## amorphous InGaZnO4 of low density (5.24 g/cm³), Zn atom (neighbours O at 1.92, 1.95, 1.95 and 2.20 Å; nearest metal Zn at 2.83 Å), defect-free, quenched sample 8
r2SCAN ΔSCF results
remark: not checked against measurements; a learned potential made the glass
Zn 2p core-level binding energy shift relative to the Zn average in the defect-free film: -0.11 eV